gas-phase dissociative ionization e⁻ + SiMe2(NC4H8) → SiMe(NC4H8) + CH3⁺ + 2 e⁻, ligand: pyrrolidino by B2GP-PLYP-D3(BJ)//ωB97X-D3(BJ) (remark: not checked against measurements) => thermochemical onset at 0 K 11.79 eV
electron-induced heterolytic cleavage CHBrI → CBrI⁺ + H⁻ in the gas phase by r2SCAN-D4//ωB97X-D3(BJ) (remark: not checked against measurements) => thermochemical onset at 0 K 11.41 eV
the gas-phase dissociative electron attachment e⁻ + MgClBr → MgCl⁻ + Br by r2SCAN-D4//ωB97X-D3(BJ) (remark: not checked against measurements) => thermochemical onset at 0 K 2.71 eV
the gas-phase dissociative ionization e⁻ + MeSO3H → CH3SO3 + H⁺ + 2 e⁻, parent molecule: methanesulfonic acid by ωB97M-V//ωB97X-D3(BJ) (remark: not checked against measurements) => thermochemical onset at 0 K 18.06 eV
reaction Sn(SiH3)3(g) + e⁻ → Sn(SiH3)2(g) + SiH3⁺(g) + 2e⁻ by PBE0-D3(BJ)//ωB97X-D3(BJ) (remark: not checked against measurements) => thermochemical onset at 0 K 10.23 eV
process C2F5COF(g) + e⁻ → CF2CF2CFO⁺(g, rearranged) + F(g) + 2e⁻, parent molecule: pentafluoropropionyl fluoride by B2GP-PLYP-D3(BJ)//ωB97X-D3(BJ) (remark: this method's mean absolute error is over its lab check's limit) => thermochemical onset at 0 K 14.13 eV
the gas-phase dissociative electron attachment e⁻ + GaH3(NMe3) → GaH2(NMe3)⁻ + H by B2GP-PLYP-D3(BJ)//ωB97X-D3(BJ) (remark: not checked against measurements) => thermochemical onset at 0 K 3.11 eV
gas-phase dissociative electron attachment e⁻ + nBuNH2 → CH3CH2CH2CHNH2⁻ + H, parent molecule: butylamine by PBE0-D3(BJ)//ωB97X-D3(BJ) (remark: not checked against measurements) => thermochemical onset at 0 K 4.17 eV
SnI⁻ formation by electron attachment to gas-phase SnFI with loss of a neutral fluorine atom by B2GP-PLYP-D3(BJ)//ωB97X-D3(BJ) (remark: not checked against measurements) => thermochemical onset at 0 K 3.49 eV
gas-phase ion-pair formation e⁻ + MoCp(CO)2(NO) → MoCp(CO)2⁺ + NO⁻ + e⁻ by PBE0-D3(BJ)//ωB97X-D3(BJ) (remark: not checked against measurements; a ground state's spin is unsure) => thermochemical onset at 0 K 10.17 eV
gas-phase dissociative electron attachment e⁻ + InCl2(Me-amd) → InCl2⁻ + Me-amd, Me-amd: N,N'-dimethylacetamidinato by ωB97M-V//ωB97X-D3(BJ) (remark: not checked against measurements) => thermochemical onset at 0 K 0.22 eV
e + AsH2(SH) → H + AsH(SH)+ + 2e (dissociative ionization, gas phase) by B2GP-PLYP-D3(BJ)//ωB97X-D3(BJ) (remark: not checked against measurements) => thermochemical onset at 0 K 10.79 eV
the gas-phase dissociative ionization e⁻ + CF → C⁺ + F + 2 e⁻ by CCSD(T)//ωB97X-D3(BJ) (remark: not checked against measurements) => thermochemical onset at 0 K 16.81 eV
electron-induced heterolytic dissociation GaCl2(NH3) → GaCl2⁻ + NH3⁺ in the gas phase by CCSD(T)//ωB97X-D3(BJ) (remark: not checked against measurements) => thermochemical onset at 0 K 7.98 eV
the gas-phase dissociative electron attachment e⁻ + ZrF2(OH) → ZrF(OH) + F⁻ by B2GP-PLYP-D3(BJ)//ωB97X-D3(BJ) (remark: not checked against measurements; a ground state's spin is unsure) => thermochemical onset at 0 K 3.60 eV
e + CFClBr2 → Cl + CFBr2+ + 2e (dissociative ionization, gas phase) by r2SCAN-D4//ωB97X-D3(BJ) => thermochemical onset at 0 K 11.05 eV